Q: What does r²SCAN give for Sb-121 Mossbauer data on Cu₅Rh₆Sb (Cmmm, #65)?
A: The isomer shift against InSb (Sb) is 3.18 mm/s, the quadrupole coupling (Sb) is 1.22 mm/s, the field gradient Vzz (Sb) is -2.79 ×10²¹ V/m² and the field gradient's asymmetry (Sb) is 0.52.

Task: estimate the r²SCAN result for the 121Sb Mössbauer spectrum of Nb2Ru5B2Sb (P4/mbm).
Answer: isomer shift against InSb (Sb) 3.81 mm/s, quadrupole coupling (Sb) -6.47 mm/s, field gradient Vzz (Sb) 14.7 ×10²¹ V/m² and field gradient's asymmetry (Sb) 0.00

Q: What does r2SCAN+rVV10 give for Sb-121 Mossbauer data on SbSe₄Y₅ (Immm, #71)?
A: The isomer shift against InSb (Sb) is 1.72 mm/s, the quadrupole coupling (Sb) is 1.03 mm/s, the field gradient Vzz (Sb) is -2.34 ×10²¹ V/m² and the field gradient's asymmetry (Sb) is 0.91.

Q: What does r2SCAN+rVV10 give for the 121Sb Mössbauer spectrum of K4Na2SbAs (P-6m2)?
A: The isomer shift against InSb (Sb) is 1.25 mm/s, the quadrupole coupling (Sb) is -1.45 mm/s, the field gradient Vzz (Sb) is 3.30 ×10²¹ V/m² and the field gradient's asymmetry (Sb) is 0.00.

Q: What does r2SCAN+rVV10 give for Sb-121 Mossbauer data on SbSe₄Sn₅ (I4/m, #87)?
A: The isomer shift against InSb (Sb) is -0.43 mm/s, the quadrupole coupling (Sb) is -7.26 mm/s, the field gradient Vzz (Sb) is 16.6 ×10²¹ V/m² and the field gradient's asymmetry (Sb) is 0.00.

Task: estimate the r²SCAN result for Sb-121 Mossbauer data on KO₇SbZn₄ (P6₃mc, #186).
Answer: isomer shift against InSb (Sb) 7.83 mm/s, quadrupole coupling (Sb) -0.29 mm/s, field gradient Vzz (Sb) 0.66 ×10²¹ V/m² and field gradient's asymmetry (Sb) 0.00

Task: estimate the r2SCAN+rVV10 result for the 121Sb Mössbauer spectrum of Rb2CdSbH (P21/m).
Answer: isomer shift against InSb (Sb) 0.78 mm/s, quadrupole coupling (Sb) -6.24 mm/s, field gradient Vzz (Sb) 14.2 ×10²¹ V/m² and field gradient's asymmetry (Sb) 0.79

Q: What does r2SCAN+rVV10 give for Sb-121 Mossbauer data on L-antimony(III) oxide fluoride?
A: The isomer shift against InSb (Sb) is -4.54 mm/s, the quadrupole coupling (Sb) is 16.72 mm/s, the field gradient Vzz (Sb) is -38.1 ×10²¹ V/m² and the field gradient's asymmetry (Sb) is 0.16.

Task: estimate the r²SCAN result for Sb-121 Mossbauer data on tetragonal double perovskite GaO₆SbSr₂.
Answer: isomer shift against InSb (Sb) 8.62 mm/s, quadrupole coupling (Sb) -0.14 mm/s, field gradient Vzz (Sb) 0.32 ×10²¹ V/m² and field gradient's asymmetry (Sb) 0.00

Task: estimate the r2SCAN+rVV10 result for Sb-121 Mossbauer data on S₆Sb₂ScTl₃ (C2/m, #12).
Answer: isomer shift against InSb (Sb) -8.40 mm/s, quadrupole coupling (Sb) 0.20 mm/s, field gradient Vzz (Sb) -0.45 ×10²¹ V/m² and field gradient's asymmetry (Sb) 0.34

Task: estimate the r²SCAN result for Sb-121 Mossbauer data on Au₈Sb₂Sn (P1̄, #2).
Answer: isomer shift against InSb (Sb) -2.60 mm/s, quadrupole coupling (Sb) 1.05 mm/s, field gradient Vzz (Sb) -2.39 ×10²¹ V/m² and field gradient's asymmetry (Sb) 0.51

Q: What does r²SCAN give for the 121Sb Mössbauer spectrum of CeOs4Sb12 (Im-3)?
A: The isomer shift against InSb (Sb) is 0.08 mm/s, the quadrupole coupling (Sb) is 8.95 mm/s, the field gradient Vzz (Sb) is -20.4 ×10²¹ V/m² and the field gradient's asymmetry (Sb) is 0.43.

Task: estimate the r²SCAN result for Sb-121 Mossbauer data on Au₅Mg₄Sb (P4/mmm, #123).
Answer: isomer shift against InSb (Sb) -4.54 mm/s

Task: estimate the r²SCAN result for Sb-121 Mossbauer data on FeO₆SbSn (P4₂nm, #102).
Answer: isomer shift against InSb (Sb) 8.21 mm/s, quadrupole coupling (Sb) 2.04 mm/s, field gradient Vzz (Sb) -4.66 ×10²¹ V/m² and field gradient's asymmetry (Sb) 0.41

Task: estimate the r²SCAN result for Sb-121 Mossbauer data on CHfSbTi (P3̄m1, #164).
Answer: isomer shift against InSb (Sb) 0.19 mm/s, quadrupole coupling (Sb) 9.20 mm/s, field gradient Vzz (Sb) -21.0 ×10²¹ V/m² and field gradient's asymmetry (Sb) 0.00

Task: estimate the r²SCAN result for Sb-121 Mossbauer data on Ca₄Rh₇Sb₆ (Im3̄m, #229).
Answer: isomer shift against InSb (Sb) 1.42 mm/s, quadrupole coupling (Sb) -2.99 mm/s, field gradient Vzz (Sb) 6.82 ×10²¹ V/m² and field gradient's asymmetry (Sb) 0.00

Task: estimate the r²SCAN result for Sb-121 Mossbauer data on Pt₉Sb₂Zr (P4/mmm, #123).
Answer: isomer shift against InSb (Sb) 0.34 mm/s, quadrupole coupling (Sb) 0.79 mm/s, field gradient Vzz (Sb) -1.80 ×10²¹ V/m² and field gradient's asymmetry (Sb) 0.00

Q: What does r2SCAN+rVV10 give for Sb-121 Mossbauer data on Ba₂SbSe₃ (Immm, #71)?
A: The isomer shift against InSb (Sb) is -5.56 mm/s, the quadrupole coupling (Sb) is 11.39 mm/s, the field gradient Vzz (Sb) is -26.0 ×10²¹ V/m² and the field gradient's asymmetry (Sb) is 0.45.

Task: estimate the r2SCAN+rVV10 result for Sb-121 Mossbauer data on NdSbSc (I4/mmm, #139).
Answer: isomer shift against InSb (Sb) 1.85 mm/s, quadrupole coupling (Sb) -0.17 mm/s, field gradient Vzz (Sb) 0.39 ×10²¹ V/m² and field gradient's asymmetry (Sb) 0.00

Task: estimate the r2SCAN+rVV10 result for Sb-121 Mossbauer data on NiSbSr (C2/m, #12).
Answer: isomer shift against InSb (Sb) 1.44 mm/s, quadrupole coupling (Sb) -3.17 mm/s, field gradient Vzz (Sb) 7.23 ×10²¹ V/m² and field gradient's asymmetry (Sb) 0.03

Task: estimate the r²SCAN result for Sb-121 Mossbauer data on CGaSbSc₄ (Cmcm, #63).
Answer: isomer shift against InSb (Sb) 1.74 mm/s, quadrupole coupling (Sb) 3.26 mm/s, field gradient Vzz (Sb) -7.43 ×10²¹ V/m² and field gradient's asymmetry (Sb) 0.14

Q: What does r²SCAN give for Sb-121 Mossbauer data on Au₂SbTb₅ (I4/mcm, #140)?
A: The isomer shift against InSb (Sb) is 1.69 mm/s, the quadrupole coupling (Sb) is 2.36 mm/s, the field gradient Vzz (Sb) is -5.39 ×10²¹ V/m² and the field gradient's asymmetry (Sb) is 0.00.

Q: What does r²SCAN give for Sb-121 Mossbauer data on NbSbSc (I4/mmm, #139)?
A: The isomer shift against InSb (Sb) is 2.19 mm/s, the quadrupole coupling (Sb) is 0.04 mm/s, the field gradient Vzz (Sb) is -0.08 ×10²¹ V/m² and the field gradient's asymmetry (Sb) is 0.00.

Task: estimate the r2SCAN+rVV10 result for Sb-121 Mossbauer data on Ge₂SbTe₃Y₆ (C2/m, #12).
Answer: isomer shift against InSb (Sb) 1.61 mm/s, quadrupole coupling (Sb) -0.73 mm/s, field gradient Vzz (Sb) 1.67 ×10²¹ V/m² and field gradient's asymmetry (Sb) 0.56

Task: estimate the r²SCAN result for Sb-121 Mossbauer data on Au₉Ca₃Sb₂ (Immm, #71).
Answer: isomer shift against InSb (Sb) -1.24 mm/s, quadrupole coupling (Sb) -5.88 mm/s, field gradient Vzz (Sb) 13.4 ×10²¹ V/m² and field gradient's asymmetry (Sb) 0.93

Task: estimate the r²SCAN result for the 121Sb Mössbauer spectrum of NiInSb (F-43m).
Answer: isomer shift against InSb (Sb) 0.02 mm/s and quadrupole coupling (Sb) 0.00 mm/s

Task: estimate the r²SCAN result for Sb-121 Mossbauer data on niobium diantimonide (I4/mcm, #140).
Answer: isomer shift against InSb (Sb) 0.00 mm/s, quadrupole coupling (Sb) 5.51 mm/s, field gradient Vzz (Sb) -12.6 ×10²¹ V/m² and field gradient's asymmetry (Sb) 0.87

Task: estimate the r²SCAN result for Sb-121 Mossbauer data on Pd₂SbSn (Pmma, #51).
Answer: isomer shift against InSb (Sb) -0.09 mm/s, quadrupole coupling (Sb) 1.09 mm/s, field gradient Vzz (Sb) -2.48 ×10²¹ V/m² and field gradient's asymmetry (Sb) 0.86

Q: What does r2SCAN+rVV10 give for Sb-121 Mossbauer data on Au₂Ca₂Sb (Immm, #71)?
A: The isomer shift against InSb (Sb) is 0.11 mm/s, the quadrupole coupling (Sb) is 7.89 mm/s, the field gradient Vzz (Sb) is -18.0 ×10²¹ V/m² and the field gradient's asymmetry (Sb) is 0.73.

Q: What does r²SCAN give for the 121Sb Mössbauer spectrum of Rh3Cu2Sb (P-3m1)?
A: The isomer shift against InSb (Sb) is 3.13 mm/s, the quadrupole coupling (Sb) is -1.06 mm/s, the field gradient Vzz (Sb) is 2.42 ×10²¹ V/m² and the field gradient's asymmetry (Sb) is 0.00.

Q: What does r2SCAN+rVV10 give for Sb-121 Mossbauer data on Cl₅K₂Sb (P2₁/c, #14)?
A: The isomer shift against InSb (Sb) is -7.72 mm/s, the quadrupole coupling (Sb) is 6.53 mm/s, the field gradient Vzz (Sb) is -14.9 ×10²¹ V/m² and the field gradient's asymmetry (Sb) is 0.12.

Task: estimate the r²SCAN result for Sb-121 Mossbauer data on Au₈GeSb₂ (C2/m, #12).
Answer: isomer shift against InSb (Sb) -3.54 mm/s, quadrupole coupling (Sb) -1.40 mm/s, field gradient Vzz (Sb) 3.20 ×10²¹ V/m² and field gradient's asymmetry (Sb) 0.68